r²SCAN run on Hf2KN3(001) surface (Cmcm) finished: ionization energy = 3.4 eV
r²SCAN run on VTi2O6(100) surface (P4_2/mnm) finished: ionization energy = 5.8 eV